First-principles data

At the AM05 level, CuPN2 (space group I-42d) (+2.4% uniaxial strain along [001]) shows a strain energy per atom of 3.606 meV/atom and a uniaxial normal stress (compression negative) of 5.138 GPa. At the PET-MAD-S 1.6 (machine-learned potential) level, InAlSb2 (space group P3m1) (+4.5% biaxial strain in the (11-20) plane, other dimensions held) shows a strain energy per atom of 41.42 meV/atom and a mean in-plane stress (negative in compression) of 4.212 GPa. According to PET-OMAD-S+D3(BJ) (machine-learned potential), BaBi2O4 (space group C2/m) (+2.4% biaxial strain parallel to (100), zero out-of-plane strain) has a strain energy per atom of 6.400 meV/atom and a mean in-plane stress (negative in compression) of 2.257 GPa. According to LAK, Ba2ZrTiN4 (space group P4mm) ((001) plane strained biaxially by -1.2%) has a strain energy per atom of 3.270 meV/atom and a mean in-plane stress (negative in compression) of -2.486 GPa.